DFT results

With PBEsol, we obtain for hexagonal LaAuSi (P6$_3$mc) a bulk elastic modulus of 95 GPa.